hydroxylated α-quartz SiO2(0001) (9.7 geminal silanols/nm²), etch step (*O)Si(OH)3 + H3PO4(g) → *OH + Si(OH)3(OPO(OH)2)(g) (H3PO4 breaking the last Si-O back bond; once the site has reacted with 1 H2O), A_cell = 1.44 nm² by r²SCAN+rVV10 → equilibrium length of the product's new O-H bond 0.98 angstrom